amorphous indium gallium zinc oxide with an atomic ratio of In:Ga:Zn = 1:1:4, O atom (bonded to 1 In and 3 Zn; 3.12 Å from the defect) at interstitial H (charge -1; as a hydroxyl; nearest metals Zn at 2.2 Å, Zn at 2.7 Å, In at 2.7 Å, Zn at 2.7 Å and Zn at 2.8 Å)
functional: HSE06 on r2SCAN geometries
remark: such values missed their lab check; a learned potential made the glass; it may ionize in a larger cell; metals trap two of the electrons, and in HSE06 such forms are almost never as stable as charge +1
quadrupole coupling C_Q of ¹⁷O: 3.46 MHz